Simulation summary

Sb in place of one Si atom 0.3 Å below the Ni/Si-terminated NiSi(111) surface, axes b < a < c by RPBE on rescaled rev-vdW-DF2 geometries (remark: the same calculation in rev-vdW-DF2 missed its lab check on pure metals) -> formation energy of substitutional Sb at the Si site relative to SbH3(g) − 3/2 H2(g) and Si(s) -1.34 eV, E_segr from a like site at 4.9 Å depth to this site (negative if exothermic) -1.78 eV